Q: What does r2SCAN with HSE06's shift give for amorphous Hf73Lu27 oxide (remark: a learned potential made the glass)?
A: The calculated Tauc gap is 5.468 eV and the refractive index at 633 nm is 2.056.

Q: What does r2SCAN+rVV10 give for a-Si0.2C0.8 (density 2.629 g/cm³) (remark: a learned potential made the glass)?
A: The harmonic heat capacity (500 K) is 1.12 J/(g K) and the harmonic heat capacity (600 K) is 1.24 J/(g K).